Relaxed structures from a DFT study of Co(acac)2 adsorbed on Si-terminated CoSi2(111) precovered with 4.0 CH3 per nm²

They can include metastable forms and reference structures, such as a clean host or a free molecule. Learned potentials proposed many of the starting structures, and made any amorphous part.

A slab (C6Co48H18Si96), relaxed in rev-vdW-DF2 with the first 72 atoms held:
168
Lattice="13.1029 0 0 -6.5515 11.3475 0 0 0 27.5" pbc="T T F"
Si 4.368 0 6
Si 10.919 0 6
Si 1.092 1.891 6
Si 7.643 1.891 6
Si -2.184 3.783 6
Si 4.368 3.783 6
Si 1.092 5.674 6
Si 7.643 5.674 6
Si -2.184 7.565 6
Si 4.368 7.565 6
Si -5.46 9.456 6
Si 1.092 9.456 6
Co 2.184 0 6.772
Co 8.735 0 6.772
Co -1.092 1.891 6.772
Co 5.46 1.891 6.772
Co 2.184 3.783 6.772
Co 8.735 3.783 6.772
Co -1.092 5.674 6.772
Co 5.459 5.674 6.772
Co -4.368 7.565 6.772
Co 2.184 7.565 6.772
Co -1.092 9.456 6.772
Co 5.459 9.456 6.772
Si 0 0 7.544
Si 6.551 0 7.544
Si 3.276 1.891 7.544
Si 9.827 1.891 7.544
Si 0 3.783 7.544
Si 6.551 3.783 7.544
Si -3.276 5.674 7.544
Si 3.276 5.674 7.544
Si 0 7.565 7.544
Si 6.551 7.565 7.544
Si -3.276 9.456 7.544
Si 3.276 9.456 7.544
Si 2.184 0 9.088
Si 8.735 0 9.088
Si -1.092 1.891 9.088
Si 5.46 1.891 9.088
Si 2.184 3.783 9.088
Si 8.735 3.783 9.088
Si -1.092 5.674 9.088
Si 5.459 5.674 9.088
Si -4.368 7.565 9.088
Si 2.184 7.565 9.088
Si -1.092 9.456 9.088
Si 5.459 9.456 9.088
Co 0 0 9.861
Co 6.551 0 9.861
Co 3.276 1.891 9.861
Co 9.827 1.891 9.861
Co 0 3.783 9.861
Co 6.551 3.783 9.861
Co -3.276 5.674 9.861
Co 3.276 5.674 9.861
Co 0 7.565 9.861
Co 6.551 7.565 9.861
Co -3.276 9.456 9.861
Co 3.276 9.456 9.861
Si 4.368 0 10.633
Si 10.919 0 10.633
Si 1.092 1.891 10.633
Si 7.643 1.891 10.633
Si -2.184 3.783 10.633
Si 4.368 3.783 10.633
Si 1.092 5.674 10.633
Si 7.643 5.674 10.633
Si -2.184 7.565 10.633
Si 4.368 7.565 10.633
Si -5.46 9.456 10.633
Si 1.092 9.456 10.633
Si 0.041 0.07 12.177
Si 3.256 1.855 12.169
Si 9.868 1.961 12.177
Si -0.02 3.747 12.169
Si 6.592 3.852 12.178
Si 9.807 5.638 12.169
Si 3.317 5.743 12.178
Si 6.531 7.529 12.169
Si 0.041 7.635 12.178
Si 3.255 9.42 12.169
Si -3.235 9.526 12.177
Si -0.02 11.311 12.169
Co 10.941 0.036 12.868
Co 7.665 1.927 12.868
Co 4.389 3.819 12.868
Co 1.113 5.71 12.869
Co -2.162 7.601 12.868
Co -5.438 9.492 12.868
Co 4.379 0.018 13.145
Co 1.103 1.909 13.145
Co -2.173 3.8 13.145
Co 7.654 5.691 13.145
Co 4.378 7.582 13.146
Co 1.103 9.474 13.146
Si 8.769 0.058 13.485
Si 5.493 1.949 13.485
Si 2.218 3.84 13.485
Si -1.058 5.731 13.485
Si -4.334 7.622 13.485
Si 5.493 9.514 13.485
Si 11.98 1.837 13.776
Si 8.704 3.728 13.777
Si 5.428 5.619 13.777
Si 2.153 7.51 13.778
Si -1.123 9.402 13.777
Si -4.398 11.293 13.776
Si 7.472 1.593 15.171
Si 4.196 3.484 15.172
Si 0.921 5.375 15.172
Si -2.355 7.266 15.172
Si 7.472 9.157 15.171
Si 4.196 11.049 15.171
Si 0.871 1.507 15.461
Si 10.698 3.398 15.462
Si 7.422 5.289 15.462
Si 4.146 7.18 15.463
Si 0.87 9.071 15.462
Si -2.405 10.963 15.462
Co 5.253 1.531 15.653
Co 1.977 3.423 15.654
Co -1.299 5.314 15.654
Co 8.528 7.205 15.653
Co 5.252 9.096 15.653
Co 1.977 10.987 15.653
Co 11.786 1.5 16.084
Co 8.511 3.392 16.085
Co 5.235 5.283 16.086
Co 1.959 7.174 16.087
Co -1.317 9.066 16.086
Co -4.593 10.957 16.084
Si 9.566 1.436 16.611
Si 6.291 3.327 16.612
Si 3.015 5.219 16.613
Si -0.261 7.11 16.613
Si -3.538 9.002 16.612
Si 6.29 10.893 16.611
Si 3.114 1.61 16.671
Si -0.162 3.501 16.671
Si 9.665 5.393 16.671
Si 6.389 7.284 16.671
Si 3.114 9.175 16.671
Si -0.162 11.066 16.671
C 3.194 1.754 18.561
C -0.084 3.645 18.561
C 9.743 5.541 18.561
C 6.467 7.435 18.561
C 3.192 9.325 18.561
C -0.082 11.213 18.561
H 7.076 8.307 18.849
H 3.814 10.188 18.849
H 7.099 0.722 18.85
H 3.822 2.612 18.851
H 0.535 4.509 18.852
H -2.753 6.414 18.85
H 5.462 0.006 18.973
H 3.615 0.837 18.994
H 2.186 1.893 18.974
H 0.347 2.732 18.993
H -1.093 3.772 18.974
H 10.185 4.635 18.996
H 8.732 5.657 18.974
H 6.907 6.528 18.998
H 5.456 7.554 18.973
H 3.62 8.412 18.998
H 2.183 9.458 18.973
H 0.338 10.295 18.996

A slab (C6Co48H18Si96), relaxed in rev-vdW-DF2 with the first 72 atoms held:
168
Lattice="13.1029 0 0 -6.5515 11.3475 0 0 0 27.5" pbc="T T F"
Si 4.368 0 6
Si 10.919 0 6
Si 1.092 1.891 6
Si 7.643 1.891 6
Si -2.184 3.783 6
Si 4.368 3.783 6
Si 1.092 5.674 6
Si 7.643 5.674 6
Si -2.184 7.565 6
Si 4.368 7.565 6
Si -5.46 9.456 6
Si 1.092 9.456 6
Co 2.184 0 6.772
Co 8.735 0 6.772
Co -1.092 1.891 6.772
Co 5.46 1.891 6.772
Co 2.184 3.783 6.772
Co 8.735 3.783 6.772
Co -1.092 5.674 6.772
Co 5.459 5.674 6.772
Co -4.368 7.565 6.772
Co 2.184 7.565 6.772
Co -1.092 9.456 6.772
Co 5.459 9.456 6.772
Si 0 0 7.544
Si 6.551 0 7.544
Si 3.276 1.891 7.544
Si 9.827 1.891 7.544
Si 0 3.783 7.544
Si 6.551 3.783 7.544
Si -3.276 5.674 7.544
Si 3.276 5.674 7.544
Si 0 7.565 7.544
Si 6.551 7.565 7.544
Si -3.276 9.456 7.544
Si 3.276 9.456 7.544
Si 2.184 0 9.088
Si 8.735 0 9.088
Si -1.092 1.891 9.088
Si 5.46 1.891 9.088
Si 2.184 3.783 9.088
Si 8.735 3.783 9.088
Si -1.092 5.674 9.088
Si 5.459 5.674 9.088
Si -4.368 7.565 9.088
Si 2.184 7.565 9.088
Si -1.092 9.456 9.088
Si 5.459 9.456 9.088
Co 0 0 9.861
Co 6.551 0 9.861
Co 3.276 1.891 9.861
Co 9.827 1.891 9.861
Co 0 3.783 9.861
Co 6.551 3.783 9.861
Co -3.276 5.674 9.861
Co 3.276 5.674 9.861
Co 0 7.565 9.861
Co 6.551 7.565 9.861
Co -3.276 9.456 9.861
Co 3.276 9.456 9.861
Si 4.368 0 10.633
Si 10.919 0 10.633
Si 1.092 1.891 10.633
Si 7.643 1.891 10.633
Si -2.184 3.783 10.633
Si 4.368 3.783 10.633
Si 1.092 5.674 10.633
Si 7.643 5.674 10.633
Si -2.184 7.565 10.633
Si 4.368 7.565 10.633
Si -5.46 9.456 10.633
Si 1.092 9.456 10.633
Si 3.264 1.913 12.144
Si 0.004 3.776 12.14
Si 6.584 3.791 12.144
Si -3.262 5.668 12.14
Si 3.295 5.681 12.147
Si -0.004 7.559 12.129
Si 6.566 7.571 12.14
Si 3.26 9.456 12.147
Si -0.018 0.036 12.162
Si 6.558 0.018 12.156
Si 9.842 1.913 12.16
Si -3.276 9.486 12.152
Co 1.076 9.455 12.921
Co 4.373 0.049 13.015
Co 10.883 0.012 12.952
Co 7.685 1.905 13.033
Co 4.402 3.812 13.007
Co 1.121 5.698 12.97
Co 7.678 5.697 13.024
Co -2.176 7.599 12.967
Co 4.39 7.596 12.973
Co -5.463 9.499 12.988
Co 1.081 1.924 13.053
Co -2.141 3.8 13.055
Si 5.483 1.913 13.542
Si 2.2 3.801 13.543
Si -1.07 5.704 13.513
Si 5.489 5.695 13.547
Si -4.357 7.59 13.531
Si 2.188 7.581 13.544
Si 5.445 9.481 13.545
Si 2.171 0.025 13.581
Si 8.761 3.801 13.579
Si -1.092 9.47 13.55
Si 2.15 11.296 13.64
Si 11.987 1.854 13.665
Si 4.075 6.991 15.228
Si 7.282 8.844 15.234
Si 0.782 8.927 15.213
Si 4.042 10.841 15.224
Si 0.757 1.336 15.345
Si 7.295 1.317 15.28
Si 4.047 3.164 15.278
Si 10.603 3.213 15.34
Si 0.757 5.128 15.262
Si 7.312 5.078 15.339
Si -2.493 6.974 15.255
Si -2.566 10.758 15.252
Co -1.417 5.086 15.625
Co 5.101 1.252 15.667
Co 1.854 3.217 15.68
Co 8.401 3.165 15.709
Co 5.104 5.058 15.679
Co 1.875 7.004 15.722
Co 8.403 6.967 15.664
Co -1.434 8.879 15.723
Co 5.1 8.899 15.723
Co -4.746 10.719 15.746
Co 11.679 1.327 15.92
Co 1.859 10.794 15.945
Si 2.95 5.101 16.462
Si -3.62 8.847 16.476
Si 2.953 8.893 16.519
Si -0.35 10.765 16.52
Si 6.201 10.766 16.545
Si 2.931 1.294 16.645
Si 9.505 1.349 16.608
Si 6.2 3.171 16.638
Si 9.507 5.085 16.64
Si -0.324 6.992 16.622
Si 6.2 6.971 16.624
Si -0.311 3.259 16.704
C 2.937 1.262 18.539
C 6.229 3.121 18.532
C 9.526 5.118 18.537
C 6.139 7.089 18.514
C -0.244 7.156 18.509
C -0.182 3.346 18.595
H 0.355 8.05 18.748
H 5.094 7.235 18.829
H 3.628 0.479 18.89
H 1.928 1.03 18.91
H 6.573 2.129 18.864
H 5.227 3.312 18.942
H 6.921 3.878 18.929
H 0.588 4.073 18.896
H 9.775 4.122 18.932
H 8.545 5.417 18.93
H -2.831 5.841 18.897
H -1.249 7.294 18.935
H 6.734 7.951 18.856
H 3.252 2.231 18.952
H 0.098 2.358 18.987
H -1.144 3.637 19.039
H 6.524 6.176 18.989
H 0.234 6.28 18.971

A slab (C6Co48H18Si96), relaxed in rev-vdW-DF2 with the first 72 atoms held:
168
Lattice="13.1029 0 0 -6.5515 11.3475 0 0 0 27.5" pbc="T T F"
Si 4.368 0 6
Si 10.919 0 6
Si 1.092 1.891 6
Si 7.643 1.891 6
Si -2.184 3.783 6
Si 4.368 3.783 6
Si 1.092 5.674 6
Si 7.643 5.674 6
Si -2.184 7.565 6
Si 4.368 7.565 6
Si -5.46 9.456 6
Si 1.092 9.456 6
Co 2.184 0 6.772
Co 8.735 0 6.772
Co -1.092 1.891 6.772
Co 5.46 1.891 6.772
Co 2.184 3.783 6.772
Co 8.735 3.783 6.772
Co -1.092 5.674 6.772
Co 5.459 5.674 6.772
Co -4.368 7.565 6.772
Co 2.184 7.565 6.772
Co -1.092 9.456 6.772
Co 5.459 9.456 6.772
Si 0 0 7.544
Si 6.551 0 7.544
Si 3.276 1.891 7.544
Si 9.827 1.891 7.544
Si 0 3.783 7.544
Si 6.551 3.783 7.544
Si -3.276 5.674 7.544
Si 3.276 5.674 7.544
Si 0 7.565 7.544
Si 6.551 7.565 7.544
Si -3.276 9.456 7.544
Si 3.276 9.456 7.544
Si 2.184 0 9.088
Si 8.735 0 9.088
Si -1.092 1.891 9.088
Si 5.46 1.891 9.088
Si 2.184 3.783 9.088
Si 8.735 3.783 9.088
Si -1.092 5.674 9.088
Si 5.459 5.674 9.088
Si -4.368 7.565 9.088
Si 2.184 7.565 9.088
Si -1.092 9.456 9.088
Si 5.459 9.456 9.088
Co 0 0 9.861
Co 6.551 0 9.861
Co 3.276 1.891 9.861
Co 9.827 1.891 9.861
Co 0 3.783 9.861
Co 6.551 3.783 9.861
Co -3.276 5.674 9.861
Co 3.276 5.674 9.861
Co 0 7.565 9.861
Co 6.551 7.565 9.861
Co -3.276 9.456 9.861
Co 3.276 9.456 9.861
Si 4.368 0 10.633
Si 10.919 0 10.633
Si 1.092 1.891 10.633
Si 7.643 1.891 10.633
Si -2.184 3.783 10.633
Si 4.368 3.783 10.633
Si 1.092 5.674 10.633
Si 7.643 5.674 10.633
Si -2.184 7.565 10.633
Si 4.368 7.565 10.633
Si -5.46 9.456 10.633
Si 1.092 9.456 10.633
Si 0.031 0.066 12.175
Si 3.257 1.86 12.17
Si 9.867 1.958 12.178
Si -0.011 3.743 12.163
Si 6.592 3.848 12.166
Si 9.807 5.636 12.171
Si 3.317 5.735 12.176
Si 6.528 7.524 12.17
Si 0.033 7.622 12.172
Si 3.25 9.431 12.166
Si -3.242 9.519 12.173
Si -0.019 11.316 12.179
Co 10.93 0.039 12.879
Co 7.673 1.931 12.876
Co 4.393 3.82 12.889
Co 1.114 5.7 12.865
Co -2.17 7.595 12.871
Co -5.448 9.483 12.863
Co 4.371 0.015 13.124
Co 1.103 1.903 13.141
Co -2.154 3.798 13.124
Co 4.368 7.593 13.123
Co 1.092 9.463 13.114
Co 7.655 5.689 13.163
Si 8.76 0.052 13.517
Si 5.497 1.949 13.494
Si 2.219 3.834 13.493
Si -1.056 5.731 13.487
Si -4.337 7.622 13.493
Si 5.487 9.514 13.488
Si 8.721 3.739 13.744
Si 5.435 5.638 13.747
Si 11.984 1.834 13.777
Si 2.148 7.503 13.763
Si -1.127 9.398 13.772
Si -4.411 11.284 13.765
Si 7.463 1.616 15.183
Si 4.209 3.465 15.221
Si 0.936 5.371 15.171
Si -2.343 7.281 15.177
Si 7.458 9.15 15.168
Si 4.183 11.062 15.186
Si 10.73 3.408 15.44
Si 4.136 7.192 15.438
Si 0.89 9.056 15.411
Si -2.445 10.957 15.415
Si 0.876 1.5 15.457
Si 7.419 5.281 15.505
Co 5.246 1.503 15.662
Co 1.983 3.41 15.658
Co -1.276 5.33 15.661
Co 8.534 7.209 15.663
Co 5.235 9.109 15.658
Co 1.957 10.998 15.71
Co 8.553 3.405 16.008
Co 5.227 5.308 16.014
Co 11.798 1.509 16.092
Co 1.96 7.178 16.081
Co -1.304 9.09 16.108
Co -4.604 10.939 16.077
Si -0.177 11.061 16.544
Si 9.579 1.464 16.619
Si 3.017 5.227 16.603
Si -0.248 7.129 16.621
Si 6.38 7.291 16.649
Si -3.534 9.006 16.627
Si 6.288 10.891 16.615
Si 3.113 1.589 16.68
Si 6.3 3.321 16.723
Si -0.15 3.506 16.677
Si 9.682 5.396 16.65
Si 3.101 9.18 16.682
C 9.776 5.524 18.543
C 6.416 7.427 18.542
C 3.139 1.617 18.58
C 6.378 3.243 18.62
C -0.04 3.662 18.566
C 3.08 9.359 18.573
H 0.461 4.606 18.834
H -2.647 6.342 18.829
H 7.009 8.305 18.847
H 3.907 0.921 18.948
H 6.747 2.253 18.931
H 5.393 7.537 18.929
H 2.041 9.508 18.902
H 3.68 10.232 18.877
H 2.161 1.293 18.964
H 3.35 2.627 18.962
H 0.536 2.823 18.98
H -1.043 3.65 19.014
H 7.069 4.011 18.997
H 10.15 4.583 18.972
H 8.784 5.73 18.968
H 6.858 6.526 18.991
H 5.386 3.413 19.065
H 3.479 8.458 19.061

A slab (C6Co48H18Si96), relaxed in rev-vdW-DF2 with the first 72 atoms held:
168
Lattice="13.1029 0 0 -6.5515 11.3475 0 0 0 27.5" pbc="T T F"
Si 4.368 0 6
Si 10.919 0 6
Si 1.092 1.891 6
Si 7.643 1.891 6
Si -2.184 3.783 6
Si 4.368 3.783 6
Si 1.092 5.674 6
Si 7.643 5.674 6
Si -2.184 7.565 6
Si 4.368 7.565 6
Si -5.46 9.456 6
Si 1.092 9.456 6
Co 2.184 0 6.772
Co 8.735 0 6.772
Co -1.092 1.891 6.772
Co 5.46 1.891 6.772
Co 2.184 3.783 6.772
Co 8.735 3.783 6.772
Co -1.092 5.674 6.772
Co 5.459 5.674 6.772
Co -4.368 7.565 6.772
Co 2.184 7.565 6.772
Co -1.092 9.456 6.772
Co 5.459 9.456 6.772
Si 0 0 7.544
Si 6.551 0 7.544
Si 3.276 1.891 7.544
Si 9.827 1.891 7.544
Si 0 3.783 7.544
Si 6.551 3.783 7.544
Si -3.276 5.674 7.544
Si 3.276 5.674 7.544
Si 0 7.565 7.544
Si 6.551 7.565 7.544
Si -3.276 9.456 7.544
Si 3.276 9.456 7.544
Si 2.184 0 9.088
Si 8.735 0 9.088
Si -1.092 1.891 9.088
Si 5.46 1.891 9.088
Si 2.184 3.783 9.088
Si 8.735 3.783 9.088
Si -1.092 5.674 9.088
Si 5.459 5.674 9.088
Si -4.368 7.565 9.088
Si 2.184 7.565 9.088
Si -1.092 9.456 9.088
Si 5.459 9.456 9.088
Co 0 0 9.861
Co 6.551 0 9.861
Co 3.276 1.891 9.861
Co 9.827 1.891 9.861
Co 0 3.783 9.861
Co 6.551 3.783 9.861
Co -3.276 5.674 9.861
Co 3.276 5.674 9.861
Co 0 7.565 9.861
Co 6.551 7.565 9.861
Co -3.276 9.456 9.861
Co 3.276 9.456 9.861
Si 4.368 0 10.633
Si 10.919 0 10.633
Si 1.092 1.891 10.633
Si 7.643 1.891 10.633
Si -2.184 3.783 10.633
Si 4.368 3.783 10.633
Si 1.092 5.674 10.633
Si 7.643 5.674 10.633
Si -2.184 7.565 10.633
Si 4.368 7.565 10.633
Si -5.46 9.456 10.633
Si 1.092 9.456 10.633
Si 6.574 3.816 12.147
Si 3.294 5.705 12.144
Si 6.55 7.542 12.143
Si 3.238 9.452 12.144
Si 0.03 0.051 12.174
Si 3.267 1.883 12.17
Si 9.853 1.929 12.168
Si 0.012 3.757 12.166
Si 9.844 5.627 12.163
Si 0.016 7.604 12.163
Si -3.246 9.504 12.17
Si -0.043 11.343 12.164
Co 10.923 0.018 12.884
Co 7.656 1.922 12.901
Co -2.168 7.579 12.876
Co -5.445 9.47 12.883
Co 4.402 3.836 12.99
Co 1.116 5.721 12.964
Co 7.694 5.68 13.039
Co 4.375 7.613 13.028
Co 1.054 9.503 13.048
Co 4.355 0.016 13.117
Co 1.11 1.901 13.138
Co -2.139 3.768 13.07
Si 8.749 0.042 13.522
Si 5.483 1.932 13.536
Si 2.212 3.822 13.531
Si -1.075 5.705 13.54
Si -4.338 7.601 13.507
Si 5.482 9.5 13.492
Si 5.484 5.713 13.568
Si 2.185 7.596 13.598
Si 11.989 1.814 13.731
Si 8.739 3.742 13.671
Si -1.146 9.399 13.735
Si -4.413 11.282 13.733
Si 7.403 1.531 15.207
Si -2.385 7.208 15.157
Si 7.386 9.02 15.179
Si 4.119 10.933 15.183
Si 4.077 3.292 15.325
Si 0.847 5.17 15.28
Si 7.353 5.195 15.342
Si 0.828 8.996 15.326
Si 0.804 1.371 15.446
Si 10.707 3.297 15.36
Si 4.073 7.064 15.359
Si -2.501 10.877 15.396
Co 5.165 8.973 15.641
Co 5.199 1.399 15.695
Co 1.887 3.253 15.656
Co -1.354 5.243 15.735
Co 5.168 5.161 15.697
Co 8.491 7.097 15.689
Co 1.902 10.916 15.709
Co 1.875 7.071 15.771
Co 8.515 3.346 15.932
Co 11.732 1.393 16.023
Co -4.668 10.823 16.015
Co -1.35 9.018 16.072
Si 9.607 5.284 16.488
Si -0.224 10.959 16.547
Si 9.534 1.401 16.592
Si -0.271 7.087 16.579
Si 6.289 7.113 16.595
Si -3.565 8.926 16.619
Si 3.013 9.021 16.616
Si 6.223 10.784 16.597
Si 3.03 1.44 16.721
Si 6.258 3.289 16.681
Si -0.246 3.363 16.721
Si 2.98 5.147 16.662
C 6.434 7.232 18.482
C 2.969 9.127 18.508
C 3.11 1.364 18.615
C 6.36 3.288 18.578
C -0.31 3.513 18.61
C 2.969 5.23 18.563
H 6.987 8.149 18.739
H 1.923 9.206 18.844
H 3.518 10.022 18.842
H 3.624 0.432 18.9
H 6.69 2.297 18.928
H -1.364 3.502 18.927
H 7.094 4.037 18.909
H 0.149 4.455 18.945
H 3.871 5.745 18.924
H 2.086 5.784 18.914
H 6.988 6.368 18.879
H 2.094 1.344 19.036
H 3.663 2.21 19.045
H 5.387 3.525 19.033
H 2.946 4.22 18.997
H 5.446 7.278 18.962
H 3.424 8.238 18.969
H 0.211 2.668 19.084

A slab (C16Co49H32O4Si96), relaxed in rev-vdW-DF2 with the first 72 atoms held:
197
Lattice="13.1029 0 0 -6.5515 11.3475 0 0 0 30" pbc="T T F"
Si 4.368 0 6
Si 10.919 0 6
Si 1.092 1.891 6
Si 7.643 1.891 6
Si -2.184 3.783 6
Si 4.368 3.783 6
Si 1.092 5.674 6
Si 7.643 5.674 6
Si -2.184 7.565 6
Si 4.368 7.565 6
Si -5.46 9.456 6
Si 1.092 9.456 6
Co 2.184 0 6.772
Co 8.735 0 6.772
Co -1.092 1.891 6.772
Co 5.46 1.891 6.772
Co 2.184 3.783 6.772
Co 8.735 3.783 6.772
Co -1.092 5.674 6.772
Co 5.459 5.674 6.772
Co -4.368 7.565 6.772
Co 2.184 7.565 6.772
Co -1.092 9.456 6.772
Co 5.459 9.456 6.772
Si 0 0 7.544
Si 6.551 0 7.544
Si 3.276 1.891 7.544
Si 9.827 1.891 7.544
Si 0 3.783 7.544
Si 6.551 3.783 7.544
Si -3.276 5.674 7.544
Si 3.276 5.674 7.544
Si 0 7.565 7.544
Si 6.551 7.565 7.544
Si -3.276 9.456 7.544
Si 3.276 9.456 7.544
Si 2.184 0 9.088
Si 8.735 0 9.088
Si -1.092 1.891 9.088
Si 5.46 1.891 9.088
Si 2.184 3.783 9.088
Si 8.735 3.783 9.088
Si -1.092 5.674 9.088
Si 5.459 5.674 9.088
Si -4.368 7.565 9.088
Si 2.184 7.565 9.088
Si -1.092 9.456 9.088
Si 5.459 9.456 9.088
Co 0 0 9.861
Co 6.551 0 9.861
Co 3.276 1.891 9.861
Co 9.827 1.891 9.861
Co 0 3.783 9.861
Co 6.551 3.783 9.861
Co -3.276 5.674 9.861
Co 3.276 5.674 9.861
Co 0 7.565 9.861
Co 6.551 7.565 9.861
Co -3.276 9.456 9.861
Co 3.276 9.456 9.861
Si 4.368 0 10.633
Si 10.919 0 10.633
Si 1.092 1.891 10.633
Si 7.643 1.891 10.633
Si -2.184 3.783 10.633
Si 4.368 3.783 10.633
Si 1.092 5.674 10.633
Si 7.643 5.674 10.633
Si -2.184 7.565 10.633
Si 4.368 7.565 10.633
Si -5.46 9.456 10.633
Si 1.092 9.456 10.633
Si 6.566 0.011 12.134
Si 3.297 1.905 12.133
Si 9.851 1.87 12.141
Si 6.564 3.788 12.134
Si -3.263 5.7 12.149
Si 3.249 5.658 12.131
Si -0.013 7.579 12.148
Si 6.554 7.599 12.148
Si -3.29 9.46 12.149
Si 3.289 9.477 12.146
Si 6.549 11.334 12.149
Si 0.007 3.809 12.154
Co 4.349 7.564 12.888
Co 4.389 0.022 13.014
Co 1.114 1.92 12.958
Co 7.681 1.911 13.013
Co -2.166 3.799 12.965
Co 4.384 3.809 13.014
Co 1.081 5.706 13.03
Co 7.656 5.715 13.005
Co 1.11 9.492 13.026
Co -2.185 7.588 13.066
Co 7.617 9.478 13.076
Co 4.41 11.331 13.055
Si 2.2 0.015 13.521
Si -1.081 1.904 13.545
Si 5.486 1.903 13.523
Si 8.754 3.8 13.505
Si 5.46 5.707 13.493
Si 2.192 7.58 13.533
Si -1.092 9.469 13.543
Si 8.76 0.009 13.558
Si 2.191 3.789 13.557
Si -1.117 5.673 13.62
Si 8.725 7.577 13.586
Si 5.402 9.358 13.706
Si 0.793 1.311 15.201
Si 7.274 4.961 15.247
Si 0.727 5.061 15.248
Si 4.089 7.071 15.155
Si 7.282 1.197 15.31
Si 4.042 3.108 15.268
Si 10.544 3.201 15.272
Si 0.657 8.814 15.26
Si 7.25 8.8 15.343
Si -2.558 10.673 15.31
Si 4.022 10.755 15.329
Si -2.638 6.89 15.362
Co 5.091 1.188 15.594
Co 8.354 3.082 15.585
Co 5.072 5.046 15.597
Co -1.516 8.743 15.638
Co -4.756 10.702 15.636
Co 11.679 1.297 15.709
Co 1.848 3.182 15.72
Co 1.808 6.937 15.704
Co 8.261 6.865 15.684
Co 1.829 10.635 15.66
Co -1.44 5.063 15.822
Co 5.109 8.896 16.122
Si -0.332 3.174 16.489
Si 2.984 5.101 16.458
Si 2.86 8.788 16.528
Si 6.261 10.839 16.489
Si 2.929 1.238 16.609
Si 9.447 1.258 16.635
Si 6.162 3.102 16.575
Si -3.69 8.794 16.631
Si -0.384 10.659 16.622
Si 9.397 4.981 16.651
Si 6.115 6.805 16.656
Si -0.327 6.942 16.682
O 3.238 8.195 18.132
C 4.712 8.545 18.105
Co 2.52 6.414 18.18
O -0.187 7.373 18.383
C 2.931 1.289 18.509
C 9.431 1.365 18.545
C 6.065 3.223 18.466
C 9.495 5.01 18.55
C 5.569 7.345 18.526
C -3.901 8.908 18.518
C -0.229 10.692 18.51
H -4.957 9.136 18.733
H 6.797 0.283 18.828
H 3.054 2.328 18.849
H 5.035 3.469 18.768
H 6.733 4.018 18.824
O 1.583 4.878 18.751
H 0.406 9.853 18.828
H 4.265 10.549 18.819
H 3.751 0.682 18.917
H 1.975 0.903 18.893
H 10.422 1.667 18.918
H 8.692 2.112 18.866
H 10.024 4.121 18.922
H -3.039 5.896 18.866
H 6.526 7.738 18.904
H -3.297 9.727 18.935
H 9.161 0.399 18.994
H 6.358 2.28 18.95
H 8.494 5.051 19.005
H -3.633 7.964 19.014
H -1.206 10.607 19.006
C 4.847 9.669 19.119
H 0.323 2.584 19.194
H 5.9 9.979 19.215
C 0.604 4.676 19.54
O 3.822 6.007 19.529
C 5.016 6.414 19.514
C -0.479 6.95 19.604
H -1.815 8.587 20.041
C 0.455 3.265 20.05
C -0.267 5.669 20.061
H 4.487 9.334 20.111
H 6.957 5.875 20.307
C -1.034 7.992 20.526
H 1.372 2.95 20.57
C 5.908 5.939 20.628
H -0.407 3.163 20.721
H -0.226 8.688 20.806
H 5.566 4.973 21.019
H -0.763 5.41 20.997
H 5.864 6.683 21.442
H -1.424 7.536 21.444
